## RbPt4Si4 (I4/m)
DFT (r2SCAN) results
solar absorptance α_s (flat surface): 61 %
−Re(ε)/Im(ε) at a wavelength of 633 nm: 0.00
R(633 nm): 38 %
visible light transmittance of a film 10 nm thick: 35 %
polarised reflectance contrast ΔR at 633 nm: 8 points
⟨ε_2^inter⟩ (λ = 800–2500 nm): 3.5